First-principles data

With HSE06 hybrid DFT, we obtain for interstitial O₂ in amorphous In-Zn-O (In:Zn = 1:1) (at a site beside a void where it rests at charge 0 as a triplet O2 molecule, with O bonded to In at 2.60 Å, and O bonded to Zn at 2.29 Å, Zn at 2.40 Å) (remark: a learned potential made the glass; not checked against measurements, and a related check on crystals missed; one site in one model; includes a lasting rearrangement of the glass) an effective electron correlation energy (U) of 0.85 eV.
With ωB97M-V//ωB97X-D3(BJ), we obtain for the gas-phase dissociation AsH2(OtBu)⁺ → AsH(OtBu) + H⁺ (remark: not checked against measurements; the ion is at best metastable) a dissociation energy (T = 0 K) of 7.61 eV.
With ωB97M-V//ωB97X-D3(BJ), we obtain for the gas-phase dissociative ionization e⁻ + NbO(OMe) → NbO⁺ + OCH3 + 2 e⁻ (remark: not checked against measurements) a thermochemical threshold at 0 K of 11.15 eV.
With r2SCAN meta-GGA, we obtain for diffusion of the Si self-interstitial along the (112)[1-10] symmetric tilt grain boundary in C11b WSi2 (remark: not checked against measurements) an energy change on moving the defect from bulk WSi₂ to the boundary (negative if energetically favourable) of -4.91 eV.
With r2SCAN+rVV10, we obtain for free-standing monolayer 1H-WSe2 with one Se vacancy in the upper face (in a periodic sheet of 80 atoms) a net magnetic moment of 0.00 μ_B, a radius of the widest straight channel through the sheet (to the nuclei) of 1.82 Å and a largest displacement of an atom as the defect relaxes of 0.20 Å.
With LAK on r2SCAN geometries, we obtain for an In atom (bonded to 5 O at 2.07 to 2.21 Å) in amorphous In-Ga oxide (In:Ga = 1:2) (defect-free, quenched sample 2) (remark: such values missed their lab check, which had only other elements; a learned potential made the glass) a ¹¹⁵In quadrupolar coupling constant C_Q of -183 MHz.
With rev-vdW-DF2//r2SCAN+rVV10, we obtain for the reaction H2 → H* + H* on TiN(111), with a full layer of O in the places of the next N, and H on one O in three (0.93 nm² cell) (remark: not checked against measurements) a ΔE, separated reactants → adsorbed products of 1.10 eV.
Calculations on interstitial O in monoclinic ZrO₂ in P2₁/c (charge 0, on the O site with 3 Zr at 2.05 to 2.16 Å, atom: Zr with 8 O at 2.09 to 2.31 Å, 2.2 Å from the defect) with r2SCAN ΔSCF (remark: such values missed their lab check, which had only other elements) yield a Zr 3d XPS chemical shift relative to the defect-free host of 0.24 eV, an initial-state component of the zirconium 3d XPS chemical shift, referenced to the defect-free host of 0.29 eV and a final-state term of the Zr 3d CLS (referenced to the defect-free bulk) of -0.05 eV.
Calculations on H⁺ release from aqueous [Cr(HO₂)₂(H₂O)₄]⁺ to form dissolved [Cr(HO₂)₂(OH)(H₂O)₃] (ligand, in any protonation state: peroxide) with PBE0-D3(BJ)/SMD//B3LYP-D4 with no outer waters and a literature proton hydration energy (remark: the same calculation in ωB97M-V/SMD missed its lab check; the method's mean absolute error on like measurements is 4.1 log units) yield a pKa (25 °C) of 6.0.
Calculations on a pair made of the N interstitial and the O interstitial in 4H-SiC (4H polytype, charge +1, on the C site with 4 Si at 1.89 Å, atom: O with 1 C at 1.46 Å and 2 Si at 1.68 to 1.73 Å, part of the defect) with HSE06 ΔSCF on r2SCAN geometries (remark: such values missed their lab check) yield an O 1s BE shift referenced to the oxygen-on-carbon defect with charge +2 of -0.39 eV.
With HSE06 (relaxed in HSE06), we obtain for N on O's site in amorphous In-Ga-Zn oxide (In:Ga:Zn = 2:2:1) (mean over sites) (remark: a learned potential made the glass; not checked against measurements, and a related check on crystals missed; the RPA puts such levels lower in energy) a (+/−) transition level below the conduction band of 0.88 eV.
Calculations on the band of the rock of GeH3 bonded to Ge (4 modes per cell) at the reacting site after the step Ge2H6(g) → GeH3* + GeH3* (at the two atoms of one dimer (bare Ge and bare Ge)) on (2×1) Si(001) with H termination everywhere else (in-plane cell area of 2.4 nm²) with r2SCAN+rVV10 (remark: not checked against measurements; this method's intensities are noisy on Si and Ge, and weak ones by twofold or more; the product may have lower forms) yield an infrared band strength per cell for out-of-plane polarisation of 1.4 km/mol.
With r2SCAN+rVV10, we obtain for the removal of one surface atom as MoF6(g) on Mo(100) + 30.3 F/nm² (adsorbed on the bare surface) (surface area of 0.79 nm² per cell) (remark: not checked against measurements; a rebuilt layer, which a real surface needn't reach; an upper bound; its electronic state is in doubt; r2SCAN+rVV10's magnetism here may be an artefact) a lowest removal energy found among the sites, with any ligands supplied by the surface of 2.66 eV.
Calculations on a Ga atom (neighbours O at 1.84, 1.88 and 1.88 Å; H at 1.58 Å; nearest metal Zn at 2.91 Å; 1.58 Å from the defect) at an O vacancy holding two H (charge 0; as two H on metals; the missing O was bonded to 1 In and 2 Ga; nearest metals Ga at 1.6 Å, In at 2.2 Å, Ga at 2.5 Å, Zn at 2.9 Å and Ga at 3.6 Å) in amorphous InGaZnO4 of low density (5.53 g/cm³) with LAK on r2SCAN geometries (remark: such values missed their lab check; a learned potential made the glass) yield a ⁷¹Ga NMR quadrupolar coupling parameter C_Q of -18.4 MHz and a quadrupole asymmetry parameter η of 0.85.
Calculations on the reaction Co(tmeda)Cl* → CoCl* + tmeda* on Co/Si-terminated CoSi(100) (tmeda: tetramethylethylenediamine) with RPBE//rev-vdW-DF2 (remark: the barrier may be far too high, as the path may not begin at the reactant's lowest pose; DFT didn't follow the whole path) yield an activation energy from the adsorbed reactant of 0.75 eV.
Calculations on the polar dissociation of an isolated GeH₃(NCO) molecule to GeH₃⁺ and NCO⁻ by electron impact with CCSD(T)//ωB97X-D3(BJ) (remark: not checked against measurements) yield a thermochemical threshold at 0 K of 8.60 eV.